1. WMo5 (P2/m), -1.5% uniaxial strain along [100]: WC density of states within about 0.2 eV of the Fermi energy 0.589 states/eV per atom
2. HgSbS₂ (R3̄m): DFT-r2SCAN density of states within about 0.2 eV of the Fermi energy 0.475 states/eV per atom, Fermi velocity averaged over the Fermi surface 6.440 10⁵ m/s
3. α-SnO: DFT (LDA) density of states within about 0.2 eV of the Fermi energy 0.053 states/eV per atom, energy difference ΔE with respect to the Cmc21 phase -145.1 meV per atom
4. SnVS₄ (Cmmm): DFT-r2SCAN density of states within about 0.2 eV of the Fermi energy 0.276 states/eV per atom, spin polarization near EF 69.55 %, maximum site-projected spin moment 1.328 μB
5. RuWO₄ (Cmmm): DFT-PBE density of states within about 0.2 eV of the Fermi energy 0.489 states/eV per atom
6. Fe2Co3 (I4/mmm): WC density of states within about 0.2 eV of the Fermi energy 1.047 states/eV per atom, maximum site-projected spin moment 2.532 μB
7. B₂CoNi (P4/mmm): DFT (LDA) density of states within about 0.2 eV of the Fermi energy 0.514 states/eV per atom, Fermi velocity averaged over the Fermi surface 3.758 10⁵ m/s, spin polarization near EF 12.09 %, maximum site-projected spin moment 0.502 μB
8. Mn (Im3̄m): DFT-PBE (remark: not the ground state) density of states within about 0.2 eV of the Fermi energy 2.055 states/eV per atom, Fermi velocity averaged over the Fermi surface 2.605 10⁵ m/s, spin polarization near EF 53.41 %, Hill-averaged shear modulus GH 57.53 GPa, single-crystal elastic constant C12 238.9 GPa, single-crystal elastic constant C44 141.7 GPa; vs observed: Mn (I-43m): shear modulus 80 GPa
9. MoVS₃Se (P3m1): DFT (LDA) density of states within about 0.2 eV of the Fermi energy 0.399 states/eV per atom, spin polarization near EF -16.87 %, maximum site-projected spin moment 0.583 μB
10. GaAuO₂ (P4/mmm): r²SCAN+D3(BJ) (remark: doubtful: the average over energy may be far from the value at the Fermi level itself, and can even change the other way) density of states within about 0.2 eV of the Fermi energy 0.477 states/eV per atom
11. Pd₂BaCTe (P4mm), at the lattice parameters of BaPd₂CSe: DFT-PBEsol density of states within about 0.2 eV of the Fermi energy 0.395 states/eV per atom
12. FeIr3 (Pm-3m): DFT-PBE (remark: not the ground state) density of states within about 0.2 eV of the Fermi energy 1.235 states/eV per atom, Fermi velocity averaged over the Fermi surface 2.971 10⁵ m/s, spin polarization near EF 33.94 %, maximum site-projected spin moment 2.736 μB
13. VS₂, 2D sheet: revPBE density of states within about 0.2 eV of the Fermi energy 0.760 states/eV per atom
14. CoFeB₂ (I4̄m2): DFT-PBE density of states within about 0.2 eV of the Fermi energy 0.548 states/eV per atom, spin polarization near EF -43.56 %, maximum site-projected spin moment 1.499 μB
15. ThNi2Ge2 (I4/mmm): AM05 density of states within about 0.2 eV of the Fermi energy 0.554 states/eV per atom
16. IrPtGeSi (Pm): DFT-PBE density of states within about 0.2 eV of the Fermi energy 0.159 states/eV per atom
17. Bi₂PbCd (P4̄m2), at the lattice parameters of CdGeBi₂: DFT-PBE density of states within about 0.2 eV of the Fermi energy 0.556 states/eV per atom
18. ordered Cd₀.₅Hg₀.₅O (P4/mmm), (001) in-plane biaxial strain of +1.5%: DFT-PBE density of states within about 0.2 eV of the Fermi energy 0.158 states/eV per atom, Fermi velocity averaged over the Fermi surface 3.645 10⁵ m/s, strain energy 1.618 meV per atom, average in-plane stress (σxx + σyy)/2 (tensile > 0) 1.373 GPa
19. FeLiAs (P4/nmm), +0.5% uniaxial strain parallel to [001]: LAK density of states within about 0.2 eV of the Fermi energy 0.501 states/eV per atom, spin polarization near EF -8.52 %, maximum site-projected spin moment 2.427 μB
20. AuMg (Pm3̄m), at the lattice parameters of LiAu: DFT-PBEsol density of states within about 0.2 eV of the Fermi energy 0.242 states/eV per atom
21. Sn₅Ge (F222): DFT-PBE density of states within about 0.2 eV of the Fermi energy 0.431 states/eV per atom
22. WMoO2S2 (P-6m2), at 4 GPa: vdW-DF2 density of states within about 0.2 eV of the Fermi energy 0.168 states/eV per atom
23. Al₂Pt (P3̄m1): DFT-PBE density of states within about 0.2 eV of the Fermi energy 0.341 states/eV per atom
24. ordered Zn₁.₅Cd₁.₅Sb₂ (P4̄2m), at a pressure of 6 GPa: DFT-PBE density of states within about 0.2 eV of the Fermi energy 0.226 states/eV per atom